At the DFT (r2SCAN) level, Fe5CoGeP2 (Pm) shows a volume of 12 Å³/atom.